Task: estimate the optB88-vdW//r2SCAN+rVV10 result for the reaction O-[C3H9Si]* + Ru(EtCp)2 → O-Ru(EtCp)* + [C3H9Si]EtCp (Ru(EtCp)2 = bis(ethylcyclopentadienyl)ruthenium) at a full inhibitor layer of (dimethylamino)trimethylsilane (bound by SiMe3(NMe2) + H* → SiC3H9* + C2H7N; 2.8 per nm²), less one molecule per cell, on amorphous SiO2 with 4.1 OH/nm² (1.45 nm² of surface per supercell) (remark: not checked against measurements; one patch of a glass that a learned potential made; the separated products may be too high; the slab has a lower form).
Answer: reaction energy from the separated reactants to the separated products 3.58 eV

Q: What does DD-PBE0 on HSE06 geometries give for an oxygen-site vacancy in rutile titanium dioxide (charge 0, spin 1, about C1 symmetry, nucleus: Ti with 6 O at 1.98 to 2.05 Å, 5.45 Å from the atom with the most spin) (remark: not checked against measurements)?
A: The nuclear quadrupole coupling constant C_Q of ⁴⁷Ti is 25.8 MHz.

Q: What does PBE0-D3(BJ)//ωB97X-D3(BJ) give for the gas-phase dissociative electron attachment e⁻ + AsH2(NMe2) → AsH(NMe2) + H⁻ (remark: not checked against measurements)?
A: The 0 K thermochemical limit for the reaction is 2.15 eV.

Task: estimate the ωB97M-V//ωB97X-D3(BJ) result for gaseous CoCl2(PMe3) (name: dichloro(trimethylphosphine)cobalt) (remark: the doublet is spin-contaminated, so the true gap may differ much).
Answer: electronic energy difference E(doublet) − E(quartet) 0.44 eV

Q: What does HSE06 ΔSCF on r2SCAN+rVV10 geometries give for a surface Ta atom (bonded to 5 O; 3.6 Å below the surface's top heavy atom; one of 4 alike) of amorphous Ta2O5 with 4.7 OH groups/nm² (remark: its lab check passed, but had no case like this; one small patch, and a learned potential made the glass; the surface is metastable, as it has a lower form; its calibration, in a metal, may not carry over; less sure for a transition metal in a compound)?
A: The Ta 4f7/2 photoelectron peak position on a vacuum-referenced binding-energy scale calibrated with one experimental line is 31.02 eV.

Q: What does HISS give for H_i in amorphous InGaZnO4 with a low mass density of 5.24 g/cm³ (number of atoms: 168, sample index: 8, Fermi level: CBM, reference: ½H2) (remark: a learned potential made the glass; not checked against measurements; includes a lasting rearrangement of the glass)?
A: The energy of formation at the most favourable site as a hydroxyl group with two neighbouring trapped electrons (charge -1) is 0.00 eV.

Q: What does transition-state theory on optB88-vdW//r2SCAN+rVV10 give for (tert-butylimido)tris(dimethylamido)tantalum adsorbed on bare W(110) surface (in-plane cell area 1.13 nm², pressure of the gas 10 Pa) (remark: not checked against measurements)?
A: The log10 of the equilibrium fractional coverage by the intact molecule at 250 °C, ignoring reactions is 0.0.

Task: estimate the harmonic transition-state theory on RPBE//rev-vdW-DF2 result for the H-transfer step from adsorbed CH3C(CH3)NH2 to the Rh(111) surface, CH3C(CH3)NH2* → CH3C(CH3)NH* + H*.
Answer: log10(k_f/s⁻¹) at 200 °C 0.2, log10(k_f/s⁻¹) at 300 °C 2.4, log10(k_f/s⁻¹) at 400 °C 4.0 and log10 of the reverse rate constant in s⁻¹ at 300 °C, per site at unit coverages 1.9